Calculated properties

Germanium substituting for gallium (next to 4 As) in In₂Ga₂As₃Sb in Pmm2 (1 in 8) was studied in r2SCAN meta-GGA, where its computed gap between the highest occupied and lowest unoccupied levels equals 0.000 eV.